Calculated properties

Within MACE-MPA-0 (machine-learned potential), HfGeSi2N4O2 (P1) is found to have a polycrystalline shear wave velocity of 2.793 km s⁻¹ and a Debye temperature from elastic constants of 388.1 K. ordered Ta0.5Nb0.5P (No. 7) was studied in PET-OMat-S (machine-learned potential), where its polycrystalline shear wave velocity equals 3.596 km s⁻¹ and its Debye temperature from elastic constants equals 472.0 K.